Computed values

Q: What does DFT-r2SCAN give for MgIrCuSn in F-43m?
A: The formation enthalpy is -0.20 eV/atom.

Q: What does r2SCAN+rVV10 give for C13H11NS2 in P-1?
A: The formation enthalpy is 0.10 eV/atom.

Q: What does DFT-r2SCAN give for ErCu4Au in F-43m?
A: The formation enthalpy is -0.38 eV/atom.

Task: estimate the r2SCAN+rVV10 result for KBi2Cl7 in P-1.
Answer: formation enthalpy -1.47 eV/atom